Calculated properties

crystal	space group	case	theory	remark	result
trigonal LuNaF<sub>4</sub>	P3	-	r²SCAN	without LO-TO splitting	highest zone-center phonon 461 cm-1
cubic PtTe<sub>3</sub>	Ia-3d	-	r2SCAN+rVV10	-	ratio of the second-greatest to the greatest of the three principal plasma energies 1; share of sunlight that a flat surface absorbs 24 %; transmittance of daylight through a film 10 nm thick 17 %; plasmonic quality −ε1/ε2 at 532 nm 0.87; reflectance at 532 nm 73 %; contrast of the reflectance between polarisations at 532 nm 0 points
tetragonal ordered ZnTe<sub>0.5</sub>S<sub>0.5</sub>(102)	I-42d	-	r²SCAN	-	surface energy 0.38 J/m2
trigonal Co<sub>2</sub>FeSi<sub>6</sub>(10-11)	P-3m1	-	r²SCAN	-	surface energy 1.61 J/m2
tetragonal CuTlO	I4/mmm	-	r2SCAN+U	-	volume 18.8 Å³/atom
hexagonal BeZr<sub>2</sub>B<sub>3</sub>(10-11)	P6/mmm	-	r²SCAN	-	work function 3.72 eV
Si2B7P7	R3m	-	r²SCAN	-	theoretical least direct gap 0.56 eV
trigonal Zn<sub>2</sub>BaAs<sub>2</sub>	P-3m1	temperature: 600, bands: hse06, carriers: electrons, doping: 19	AMSET without the carriers' screening of phonons (r2SCAN's bands fitted to HSE06's, with spin-orbit coupling)	-	Seebeck coefficient with 10¹⁹ electrons per cm³ at 600 K by AMSET -307 μV/K; peak power factor with electrons at 600 K by AMSET 33.2 μW/(cm K²); peak power factor with electrons at 600 K by AMSET along the best axis 48.3 μW/(cm K²); ratio of the best axis's peak power factor with electrons at 600 K by AMSET to the worst axis's at that doping 16.0; peak figure of merit with electrons at 600 K for an assumed lattice 0.72